Calculated properties

LuAu2Si2 in No. 139 / r2SCAN meta-GGA / volume 18.0 Å³/atom